When gaseous Mg(NH2)(NHtBu) (name: amido(tert-butylamido)magnesium) is calculated with G0W0@ωB97X-D3(BJ)//ωB97X-D3(BJ) (remark: not checked against measurements), the binding energy of occupied level 14 counted down from the HOMO, degenerate levels counted once is 22.3 eV, the binding energy of occupied level 15 counted down from the HOMO, degenerate levels counted once is 23.4 eV, the binding energy of occupied level 16 counted down from the HOMO, degenerate levels counted once is 24.9 eV and the binding energy of occupied level 17 counted down from the HOMO, degenerate levels counted once is 26.6 eV.

When gaseous SnH2(NMe2)2 (name: bis(dimethylamido)dihydridotin) is calculated with G0W0@ωB97X-D3(BJ)//ωB97X-D3(BJ) (remark: not checked against measurements), the binding energy of occupied level 14 counted down from the HOMO, degenerate levels counted once is 20.2 eV, the binding energy of occupied level 15 counted down from the HOMO, degenerate levels counted once is 22.7 eV and the binding energy of occupied level 16 counted down from the HOMO, degenerate levels counted once is 27.2 eV.